Simulation summary

zincblende SiGe was studied in LDA (VWN), where its calculated energy gap equals 0.49 eV. As measured, Si0.5Ge0.5 (alloy, amorphous) has an optical gap of 1.43 eV (film, hydrogenated a-Si,Ge:H, about 50 at.% Ge, magnetron sputtered, Tauc plot).
Ge3As4 (space group No. 215) was studied in GGA-PBE, where its ν_VRH equals 0.253, its isotropic aggregate VP equals 4.089 km s⁻¹, its transverse elastic wave velocity in the polycrystal equals 2.350 km s⁻¹ and its elastic Debye temperature θD equals 269.2 K.
Within GGA-PBEsol, AuNiZn2 (space group No. 225) is found to have an E_form of -0.20 eV per atom.
Within GGA-PBE, Sn3GeO8 (space group No. 156) is found to have a calculated energy gap of 1.39 eV.
Within GFN1-xTB (tight binding), Ge3Si5 (space group No. 35) (+1.6% uniaxial deformation along [010], cell otherwise fixed) is found to have a lowest zone-centre optic mode frequency (negative when imaginary) of 76.83 cm-1.
Within PET-OMAD-S (machine-learned potential), NbMo3 (space group No. 166) is found to have a K0 of 234 GPa.
Within GGA-PBE, Cs2Cd3P2Se (space group No. 191) is found to have an E_form of 0.01 eV per atom.
CoNiAl2 (space group Cmcm) (+1% biaxial strain in the (001) plane) was studied in EAM (force field), where its atomic volume equals 13.4 Å³/atom.
CoPt (space group No. 221) was studied in GGA-PBEsol, where its electronic density of states near the Fermi level (within about 0.2 eV) equals 1.704 states/eV per atom, its average Fermi velocity equals 2.370 10⁵ m/s, its spin polarization P close to the Fermi level equals -82.73 % and its largest single-site spin moment (m_max) equals 1.907 Bohr magnetons. As measured, CoPt (CuAuI type, P4/mmm) has an ordered moment of 1.6 μB (for Co, ordered).
PtIr3GeSi3 (space group Pm) (+2.4% uniaxial strain along [010]) was studied in LDA, where its electronic density of states near the Fermi level (within about 0.2 eV) equals 0.320 states/eV per atom.
Within LDA, H (space group No. 194) is found to have an atomic volume of 7.2 Å³/atom.
YScB4N6 (space group No. 8) was studied in PET-OMAD-S (machine-learned potential) (remark: without LO-TO splitting), where its highest optical phonon frequency at Γ equals 1067 cm-1.
GaAl4As5 (space group No. 44) was studied in GFN1-xTB (tight binding), where its lowest zone-centre optic mode frequency (negative when imaginary) equals 53.43 cm-1.
Within r²SCAN, C15 CaNi2 is found to have an electronic density of states near the Fermi level (within about 0.2 eV) of 0.862 states/eV per atom, a Voigt–Reuss–Hill shear modulus of 43.52 GPa, a polycrystalline Young's modulus (Hill) of 114.2 GPa, an elastic modulus C11 of 148.8 GPa, an elastic modulus C12 of 77.77 GPa and an elastic modulus C44 of 49.88 GPa.
PtCr2O4 (space group No. 74) was studied in r²SCAN, where its largest single-site spin moment (m_max) equals 3.680 Bohr magnetons.
Within MACE-MPA-0 (machine-learned potential), SnSiO4 (space group No. 4) is found to have an atomic volume of 18.8 Å³/atom.
Within GFN1-xTB (tight binding), NbWS4 (space group No. 8) (+1.8% [001]/[010] shear strain) is found to have an electronic density of states near the Fermi level (within about 0.2 eV) of 0.720 states/eV per atom, an E(ε) − E(0) of 0.866 meV/atom and a shear stress of 0.957 GPa.
Within GGA-PBEsol, PtNiSi2 (space group P4mm) is found to have an E_form of -0.57 eV per atom.
Within GGA-PBE, Be3CoO4 (space group No. 121) is found to have a directionally averaged hole effective mass (harmonic mean) of 5.893 m0, a Voigt–Reuss–Hill shear modulus of 100.4 GPa, a polycrystalline Young's modulus (Hill) of 255.3 GPa, an elastic modulus C11 of 284.6 GPa, an elastic modulus C12 of 141.4 GPa and an elastic modulus C13 of 143.4 GPa.
Within GGA-PBE, SiSn (space group No. 221) is found to have a ρ of 5.739 g/cm3, an average nearest-neighbour interatomic distance of 3.022 angstrom, a lattice constant a of 3.489 angstrom and a d_min(Sn–any atom) of 3.022 angstrom.
Within GGA-PBE, W3TlO9 (space group No. 183) (-3.6% biaxial (10-10) strain at constant perpendicular cell length) is found to have an average nearest-neighbour interatomic distance of 1.978 angstrom, a shortest Tl nearest-neighbour distance of 3.147 angstrom and a longest Tl–X distance (X = first-shell neighbor) of 3.177 angstrom.
Within GGA-PBE, PbSb2Te4 (space group No. 119) is found to have an atomic volume of 35.2 Å³/atom.
ErSmTa2Co22 (space group Cm) was studied in GGA-PBE, where its E_form equals -0.09 eV per atom.
TiWN2 (space group No. 187) (at p = 4 GPa) was studied in r²SCAN, where its average Fermi velocity equals 2.299 10⁵ m/s.